Calculated properties

We ran hybrid DFT (HSE06) on B5O6Br3 (space group R-3c) and found that its net moment is 0.0 μB per atom. When CsPr3Ru6Ir2Si6Sb2 (space group P-4m2) is calculated with DFT (r2SCAN) (remark: 4f moments left out), the net moment is 0.0 μB per atom. We ran r²SCAN+rVV10 on Ti16N17 (space group I4/m) and found that its net moment is 0.0 μB per atom. When Mg3Sc10N12 (space group R3) is calculated with DFT (r2SCAN), the net moment is 0.0 μB per atom. When Ti2RuBi (space group P4/nmm) is calculated with DFT (r2SCAN), the net moment is 0.0 μB per atom. When Zr8ON8 (space group P3m1) is calculated with DFT (r2SCAN), the net moment is 0.0 μB per atom. When TiSi2O6 (space group P4_32_12) is calculated with DFT (r2SCAN), the net moment is 0.0 μB per atom. We ran HSEsol on Mg8GaTe6Se3 (space group P1) and found that its net moment is 0.0 μB per atom. We ran DFT (r2SCAN) on Ti6Ta2Co17Al6Si (space group Fm-3m) and found that its net moment is 0.4 μB per atom. We ran DFT (r2SCAN) on PaCo2Zn (space group Fm-3m) and found that its net moment is 0.3 μB per atom. We ran DFT (r2SCAN) on Ba2SrMgTa2O9 (space group P3m1) and found that its net moment is 0.0 μB per atom. We ran r²SCAN+rVV10 on Cs2LiScCl6 (space group Fm-3m) and found that its net moment is 0.0 μB per atom. When GaNb7O12 (space group P-1) is calculated with DFT (r2SCAN), the net moment is 0.0 μB per atom. We ran DFT-PBEsol on CoNi2OsRhIr2Pt3 (space group P4mm) (remark: the magnetic order is undecided) and found that its net moment is 0.3 μB per atom. We ran DFT (r2SCAN) on La3ThV4O12 (space group Pm) and found that its net moment is 0.0 μB per atom. We ran DFT (r2SCAN) on YScS3 (space group Cmcm) and found that its net moment is 0.0 μB per atom.